First-principles data

optB88-vdW//r2SCAN+rVV10 run on amorphous Al₂O₃ with 7.2 OH/nm², reaction [CH3O3S]* + MoO2Cl2 → Cl* + [CH3O3S]MoO2Cl at a full inhibitor layer of methanesulfonic acid (bound by MeSO3H + OH* → CH3SO3* + H2O; 3.6 per nm²), A = 1.11 nm² per cell (remark: not checked against measurements; from a constrained structure, not a true saddle; one patch of a glass that a learned potential made; the slab has a lower form; the true top may be higher) finished: ETS relative to the separated reactants = -0.01 eV, activation barrier relative to the adsorbed state = 0.92 eV
HSE06-D3(BJ)//r2SCAN+rVV10 run on amorphous SiO₂ with 4.1 OH/nm², reaction O-[C4H12NSi]* + RuCp2 → O-Ru(C5H5)* + [C4H12NSi]C5H5 (RuCp2 = bis(cyclopentadienyl)ruthenium) at a full inhibitor layer of bis(dimethylamino)dimethylsilane (bound by SiMe2(NMe2)2 + H* → SiC4H12N* + C2H7N; 2.1 per nm²), less one molecule per cell,, A = 1.45 nm² per cell (remark: not checked against measurements; a higher saddle may lie on the way; from a constrained structure, not a true saddle; one patch of a glass that a learned potential made; the reference layer relaxed to a lower form; the slab has a lower form) finished: ETS relative to the separated reactants = 3.22 eV, activation barrier relative to the adsorbed state = 4.03 eV